Simulation summary

- Li3SnC2 (space group Imm2), at 2 GPa: DFT-PBE atomic volume 16.2 Å³/atom
- HfSeTe, sheet, +2.4% biaxial strain in its plane: PET-OMAD-S (machine-learned potential) lowest q = 0 optical phonon frequency ν_opt (minus sign if imaginary) 86.43 1/cm
- Li₈FeZnGe₃ (space group R3c): DFT-PBE formation energy from the elements -0.28 eV atom⁻¹
- Hf₂Pt₃Se₁₀ (space group P3̄m1), on the lattice of Ti2Pt3Se10: PBE+D3(BJ) electronic density of states near the Fermi level (within about 0.4 eV) 0.194 states/eV per atom
- Zn₄Sn₂SiGeO₁₂ (space group R3), at 5 GPa: SevenNet-0 (machine-learned potential) atomic volume 10.3 Å³/atom
- PtTe₂, two-dimensional structure, +1% biaxial strain in its plane: optB88-vdW E_strained − E_unstrained 2.406 meV atom⁻¹, average in-plane stress (tensile positive) 0.807 N/m
- YVO₂Se₂ (space group P4̄m2), at 3 GPa: DFT-PBE volumetric strain -7.791 %
- SnSiO4 (space group F222), -3% biaxial strain in the (001) plane: rigid-ion Morse (force field) E_strained − E_unstrained 7.387 meV atom⁻¹, mean in-plane stress σ_∥ (positive = tensile) -2.184 GPa
- Li2CoSe2 (space group P-4m2): MACE-MPA-0 (machine-learned potential) (remark: not the ground state) shear modulus (VRH average) 12.18 GPa, VRH-averaged elastic modulus E 31.92 GPa, elastic stiffness constant C11 52.20 GPa, elastic stiffness constant C12 14.90 GPa, elastic stiffness constant C13 18.36 GPa, elastic stiffness constant C33 44.40 GPa
- Cr7MoN8 (space group Cm): DFT (LDA) (remark: doubtful: it includes the strain energy of another functional's geometry) formation energy from the elements -1.12 eV atom⁻¹
- GeSiO4 (space group P21): HSE06@PBE theoretical energy band gap 5.72 eV
- Ga2CO (space group P3m1), at 10 GPa: DFT-PBE volumetric strain -6.581 %
- PtS₂, two-dimensional structure: DFT-PBE mean NN distance 2.401 Å, vertical distance between the top and bottom atoms 2.459 Å, a-axis lattice constant 3.571 Å, mean distance d_avg of the 3 nearest atoms from the S site 2.401 Å
- Pb₂ZrTiO₆ (space group Amm2): DFT-PBEsol theoretical E_g (direct) 2.622 eV
- CdZnS₂ (space group P4̄m2), -3% uniaxial strain along [100]: MACE-MPA-0 (machine-learned potential) (remark: without LO-TO splitting) highest phonon wavenumber at q = 0 (without LO–TO splitting) 297 1/cm
- Ti3CoSi8 (space group Pm-3m): DFT-r2SCAN atomic volume 16.4 Å³/atom
- Hg₄BeSeTe₄ (space group R3m): DFT-PBEsol formation energy from the elements -0.12 eV atom⁻¹
- RuCoPtSi₆ (space group Imm2), +1% biaxial strain in the (100) plane: DFT-PBEsol electronic density of states near the Fermi level (within about 0.2 eV) 0.392 states/eV per atom
- Pb₄SSe₃ (space group P4/mmm): PET-OMAD-S (machine-learned potential) atomic volume 27.8 Å³/atom
- Sc₃BN₄ (space group Pm), at 6 GPa: DFT-PBEsol a-axis lattice constant 4.519 Å, lattice parameter b 3.501 Å, cell parameter along the c axis 11.53 Å, density ρ 3.674 g/cc, mean NN distance 1.826 Å, shortest B nearest-neighbour distance 1.428 Å
- TiWO₅ (space group Amm2), +1.6% uniaxial strain along [010]: MACE-MPA-0 (machine-learned potential) atomic volume 13.7 Å³/atom
- Mg₂ZnO₃ (space group P6̄m2), -1.2% uniaxial strain along [1-100]: MACE-MPA-0 (machine-learned potential) E_strained − E_unstrained 0.405 meV atom⁻¹, uniaxial stress σ (positive in tension) -0.928 GPa
- Zr₂SeTe₃ (space group P3m1), +2.4% uniaxial strain along [1-100], other dimensions held: rVV10 mean NN distance 2.891 Å, shortest Zr nearest-neighbour distance 2.748 Å, longest center-to-vertex distance in the Zr coordination polyhedron 3.019 Å
- Cu₂Ga₂SSe₃ (space group C2): DFT (LDA) formation energy from the elements -0.52 eV atom⁻¹